Simulation summary

tin telluride SnTe3 [Cmcm]; r²SCAN+rVV10; real part ε1 of the complex permittivity for 633 nm light -12; imaginary dielectric function ε2(633 nm) 23
intermetallic Sr3Ag2Zn2 [C2/m]; DFT (r2SCAN); real part ε1 of the complex permittivity for 633 nm light -10; imaginary dielectric function ε2(633 nm) 10
strontium silicide Sr3Si5 [Cmcm]; DFT (r2SCAN); real part ε1 of the complex permittivity for 633 nm light 6.8; imaginary dielectric function ε2(633 nm) 10
barium iridium oxide Ba4Ir3O10 [P2_1/c]; DFT (r2SCAN); real part ε1 of the complex permittivity for 633 nm light 3.4; imaginary dielectric function ε2(633 nm) 0.45
Ca8PdIn2 [C2/m]; DFT (r2SCAN); real part ε1 of the complex permittivity for 633 nm light -6.5; imaginary dielectric function ε2(633 nm) 11
Ir4GaAl3 [P4/mmm]; DFT (r2SCAN); real part ε1 of the complex permittivity for 633 nm light 2.2; imaginary dielectric function ε2(633 nm) 15
intermetallic Sc2HfAl6 [P6/mmm]; DFT (r2SCAN); real part ε1 of the complex permittivity for 633 nm light 4.7; imaginary dielectric function ε2(633 nm) 19
strontium nickel phosphide SrNi5P2 [Immm]; DFT (r2SCAN); real part ε1 of the complex permittivity for 633 nm light -3.2; imaginary dielectric function ε2(633 nm) 15
4H-Ag [P6_3/mmc]; DFT (r2SCAN); real part ε1 of the complex permittivity for 633 nm light -18; imaginary dielectric function ε2(633 nm) 2.3
intermetallic Li2MgIr [P-43m]; DFT (r2SCAN); real part ε1 of the complex permittivity for 633 nm light -12; imaginary dielectric function ε2(633 nm) 19
Hf3Pd2CuAl3 [P-62m]; DFT (r2SCAN); real part ε1 of the complex permittivity for 633 nm light 0.39; imaginary dielectric function ε2(633 nm) 28
cerium silicide CeSi [Pnma]; DFT (r2SCAN); real part ε1 of the complex permittivity for 633 nm light 6.1; imaginary dielectric function ε2(633 nm) 15